We ran transition-state theory on optB88-vdW//r2SCAN+rVV10 on MoO2Cl2 adsorbed on a full inhibitor layer of butylphosphonic acid (bound by BuPO3H2 + OH* → PC4H10O3* + H2O; 3.4 per nm²) on non-crystalline SiO2 with 4.1 surface OH groups per square nanometer (simulation cell cross-section 1.45 nm²) (remark: not checked against measurements; one patch of a glass that a learned potential made; the slab has a lower form; with estimated vibrations) and found that its Arrhenius desorption activation energy of the intact molecule at 400 °C is 0.81 eV, its log10 of the first-order rate constant for molecular desorption in s⁻¹ at 250 °C is 9.5, its log10 of the first-order rate constant for molecular desorption in s⁻¹ at 400 °C is 11.3 and its log10 of the first-order rate constant for molecular desorption in s⁻¹ at 550 °C is 12.3.